IrWO6 (#14) by r²SCAN → rms displacement at 298 K (O, a) 0.080 Å, rms displacement at 298 K (O, b) 0.080 Å, rms displacement at 298 K (O, c) 0.082 Å
akimotoite (MgSiO3), at 600 K by r²SCAN → lattice thermal conductivity (a) 13 W/(m K), lattice thermal conductivity (b) 13 W/(m K), lattice thermal conductivity (c) 8.9 W/(m K)